Computed values

SCAN+rVV10 predicts that a lutetium-on-yttrium substitution in hexagonal TaYN2 in P63/mmc (site fraction 1/8) (remark: doubtful: it includes the strain energy of another functional's geometry) has a substitution energy of -0.24 eV.